First-principles data

Formula  Case  Functional  Remark  Result
polar Pca2₁ phase of Hf$_{0.5}$Zr$_{0.5}$O$_2$ with 6.25 cat.% Ti  stress-free, one quasi-random Hf15Zr15Ti2O64 cell  r2SCAN+rVV10  -  effective coordination number of O 3.4; mean bond length of O 2.126 Å
HfO$_2$ in the centrosymmetric orthorhombic Pbcn structure with yttrium and scandium substituting for 6.25% and 6.25% of the cations, respectively, and charge-balancing vacancies at 3.12% of the oxygen positions  stress-free, one quasi-random Hf28Y2Sc2O62 cell  r2SCAN+rVV10  -  effective coordination number of O 2.9; mean bond length of O 2.082 Å
monoclinic (P21/c) HfO2 with Y on 9.38% of the cation sites and P on 9.38% of the cation sites  stress-free, one quasi-random Hf26Y3P3O64 cell  r2SCAN+rVV10  -  effective coordination number of O 2.8; mean bond length of O 2.009 Å
antipolar Pbca phase of Hf$_{0.5}$Zr$_{0.5}$O$_2$ with Gd substituted on 6.25% of the cation sites and 1.56% of the O sites vacant for charge compensation  clamped to the polar phase's (111) plane at +3% biaxial strain, in its own lowest orientation, one quasi-random Hf15Zr15Gd2O63 cell  r2SCAN+rVV10  -  effective coordination number of O 3.3; mean bond length of O 2.157 Å
ZrO$_2$ with the monoclinic P21/c structure and dual cation substitution by Y (3.12%) and Nb (3.12%)  stress-free, one quasi-random Zr30YNbO64 cell  r2SCAN+rVV10  -  effective coordination number of O 3.4; mean bond length of O 2.141 Å
Ga-doped m-Hf$_{0.5}$Zr$_{0.5}$O$_2$ (P21/c), 6.25 cat% Ga, with 1.56% compensating O vacancies  clamped to the polar phase's (001) plane at +3% biaxial strain, in its own lowest orientation, one quasi-random Hf15Zr15Ga2O63 cell  r2SCAN+rVV10  -  effective coordination number of O 3.3; mean bond length of O 2.124 Å
Sc/Ta-codoped ZrO$_2$ in the antipolar Pbca phase, 12.5 cation% Sc and 12.5 cation% Ta  stress-free, one quasi-random Zr24Sc4Ta4O64 cell  r2SCAN+rVV10  -  effective coordination number of O 3.4; mean bond length of O 2.129 Å
layered hexagonal phase of ZnO containing lithium at 8.33% and gallium at 8.33% of the cation sites, constrained to stay flat  stress-free, one quasi-random Zn40Li4Ga4O48 cell  r2SCAN+rVV10  -  effective coordination number of O 4.3; mean bond length of O 2.007 Å
(Gd, Ti)-codoped ZrO$_2$ in the antipolar Pbca structure (12.5% and 6.25% cation substitution, respectively, with compensating vacancies at 3.12% of O sites)  stress-free, one quasi-random Zr26Gd4Ti2O62 cell  r2SCAN+rVV10  -  effective coordination number of O 3.3; mean bond length of O 2.133 Å
polar orthorhombic (Pca21) Hf0.5Zr0.5O2 with Y on 6.25% of the cation sites and compensating vacancies on 1.56% of the O sites  (111) film at +1% biaxial strain, one quasi-random Hf15Zr15Y2O63 cell  r2SCAN+rVV10  -  effective coordination number of O 3.4; mean bond length of O 2.146 Å
polar orthorhombic (Pca21) Hf$_{0.5}$Zr$_{0.5}$O$_2$ with Sr on 3.12% of the cation sites and compensating vacancies on 1.56% of the O sites  stress-free, one quasi-random Zr16Hf15SrO63 cell  r2SCAN+rVV10  -  effective coordination number of O 3.4; mean bond length of O 2.137 Å
antipolar orthorhombic (Pbca) ZrO2 with Gd on 12.5% of the cation sites, Ce on 6.25% of the cation sites and compensating vacancies on 3.12% of the O sites  stress-free, one quasi-random Zr26Gd4Ce2O62 cell  r2SCAN+rVV10  the antipolar phase is strongly distorted  effective coordination number of O 3.4; mean bond length of O 2.170 Å
Al-doped m-Hf$_{0.5}$Zr$_{0.5}$O$_2$ (P21/c), 6.25 cat% Al, with 1.56% compensating O vacancies  clamped to the polar phase's (111) plane at +1% biaxial strain, in its own lowest orientation, one quasi-random Hf15Zr15Al2O63 cell  r2SCAN+rVV10  the monoclinic phase is strongly distorted  effective coordination number of O 3.1; mean bond length of O 2.104 Å
tetragonal (P42/nmc) Hf$_{0.5}$Zr$_{0.5}$O$_2$:Sr with Sr at a cation-site fraction of 3.12% and compensating V_O at an O-site fraction of 1.56%  clamped to the polar phase's (111) plane at +1% biaxial strain, in its own lowest orientation, one quasi-random Zr16Hf15SrO63 cell  r2SCAN+rVV10  the tetragonal cell is distorted, and is tetragonal only on average  effective coordination number of O 3.3; mean bond length of O 2.146 Å
tetragonal (P42/nmc) Hf0.5Zr0.5O2 with Ga on 3.12% of the cation sites and F on 1.56% of the anion sites  stress-free, one quasi-random Zr16Hf15GaO63F cell  r2SCAN+rVV10  -  effective coordination number of O 3.2; mean bond length of O 2.129 Å; effective coordination number of F 2.9; mean bond length of F 2.229 Å
polar orthorhombic (Pca21) Hf$_{0.5}$Zr$_{0.5}$O$_2$ with Sc on 6.25% of the cation sites and compensating vacancies on 1.56% of the O sites  clamped to the polar phase's (111) plane at +3% biaxial strain, in its own lowest orientation, one quasi-random Hf15Zr15Sc2O63 cell  r2SCAN+rVV10  -  effective coordination number of O 3.3; mean bond length of O 2.145 Å
HfO$_2$:(La,Nb) in the polar Pca2₁ phase, on 12.5% and 12.5% of cation sites respectively  stress-free, one quasi-random Hf24La4Nb4O64 cell  r2SCAN+rVV10  -  effective coordination number of O 3.1; mean bond length of O 2.128 Å
Co-doped orthorhombic Pbcn Hf$_{0.5}$Zr$_{0.5}$O$_2$ with 3.12% of cation sites doped and charge-compensating O vacancies on 1.56% of O sites  stress-free, one quasi-random Zr16Hf15CoO63 cell  r2SCAN+rVV10  -  effective coordination number of O 2.9; mean bond length of O 2.085 Å
antipolar Pbca-Hf$_{0.5}$Zr$_{0.5}$O$_2$ with 6.25% of the host cations replaced by cerium  clamped to the polar phase's (111) plane at 0% biaxial strain, in its own lowest orientation, one quasi-random Hf15Zr15Ce2O64 cell  r2SCAN+rVV10  -  effective coordination number of O 3.4; mean bond length of O 2.149 Å
orthorhombic Pca2_1 ZrO$_2$ with La and Ga on 6.25% and 6.25% of the cation sites and compensating V_O on 3.12% of the O sites  stress-free, one quasi-random Zr28La2Ga2O62 cell  r2SCAN+rVV10  the polar phase is strongly distorted  effective coordination number of O 3.2; mean bond length of O 2.128 Å
non-polar orthorhombic (Pbcn) Hf0.5Zr0.5O2 with Ge on 37.5% of the cation sites  stress-free, one quasi-random Ge12Hf10Zr10O64 cell  r2SCAN+rVV10  -  effective coordination number of O 2.7; mean bond length of O 2.000 Å
tetragonal (P42/nmc) ZrO2 with Gd on 3.12% of the cation sites and Ta on 3.12% of the cation sites  stress-free, one quasi-random Zr30GdTaO64 cell  r2SCAN+rVV10  -  effective coordination number of O 3.3; mean bond length of O 2.151 Å
tetragonal polymorph of Hf$_{0.5}$Zr$_{0.5}$O$_2$ (P42/nmc) with silicon replacing 6.25% of the host cations  clamped to the polar phase's (111) plane at 0% biaxial strain, in its own lowest orientation, one quasi-random Hf15Zr15Si2O64 cell  r2SCAN+rVV10  the tetragonal cell is distorted, and is tetragonal only on average  effective coordination number of O 2.9; mean bond length of O 2.070 Å
ZrO$_2$ with the monoclinic P21/c structure and dual cation substitution by La (6.25%) and Ta (6.25%)  stress-free, one quasi-random Zr28La2Ta2O64 cell  r2SCAN+rVV10  -  effective coordination number of O 3.3; mean bond length of O 2.143 Å
antipolar orthorhombic (Pbca) HfO2 with La on 12.5% of the cation sites, Ce on 6.25% of the cation sites and compensating vacancies on 3.12% of the O sites  stress-free, one quasi-random Hf26La4Ce2O62 cell  r2SCAN+rVV10  -  effective coordination number of O 3.2; mean bond length of O 2.149 Å
HfO$_2$ in the centrosymmetric orthorhombic Pbcn structure with gadolinium and scandium substituting for 3.12% and 3.12% of the cations, respectively, and charge-balancing vacancies at 1.56% of the oxygen positions  stress-free, one quasi-random Hf30GdScO63 cell  r2SCAN+rVV10  -  effective coordination number of O 2.9; mean bond length of O 2.083 Å
Sc-doped m-Hf$_{0.5}$Zr$_{0.5}$O$_2$ (P21/c), 12.5 cat% Sc, with 3.12% compensating O vacancies  clamped to the polar phase's (001) plane at +2% biaxial strain, in its own lowest orientation, one quasi-random Hf14Zr14Sc4O62 cell  r2SCAN+rVV10  -  effective coordination number of O 3.4; mean bond length of O 2.127 Å
polar Pca2₁ phase of Hf$_{0.5}$Zr$_{0.5}$O$_2$ with 6.25 cat.% Ti  (111) film at +1% biaxial strain, one quasi-random Hf15Zr15Ti2O64 cell  r2SCAN+rVV10  -  effective coordination number of O 3.3; mean bond length of O 2.128 Å
antipolar orthorhombic (Pbca) Hf0.5Zr0.5O2 with Mg on 3.12% of the cation sites and compensating vacancies on 1.56% of the O sites  clamped to the polar phase's (111) plane at +1% biaxial strain, in its own lowest orientation, one quasi-random Zr16Hf15MgO63 cell  r2SCAN+rVV10  -  effective coordination number of O 3.4; mean bond length of O 2.146 Å
orthorhombic Pca2_1 ZrO$_2$ with Al and Ce on 6.25% and 3.12% of the cation sites and compensating V_O on 1.56% of the O sites  stress-free, one quasi-random Zr29Al2CeO63 cell  r2SCAN+rVV10  -  effective coordination number of O 3.3; mean bond length of O 2.126 Å
antipolar orthorhombic (Pbca) ZrO2 with Y on 3.12% of the cation sites, Ga on 3.12% of the cation sites and compensating vacancies on 1.56% of the O sites  stress-free, one quasi-random Zr30YGaO63 cell  r2SCAN+rVV10  -  effective coordination number of O 3.4; mean bond length of O 2.140 Å
monoclinic Hf$_{0.5}$Zr$_{0.5}$O$_2$ (P21/c) containing W substituents at 12.5% of cation sites, with charge neutrality kept by cation vacancies at 6.25% of cation sites  stress-free, one quasi-random Zr14Hf12W4O64 cell  r2SCAN+rVV10  -  effective coordination number of O 3.0; mean bond length of O 2.086 Å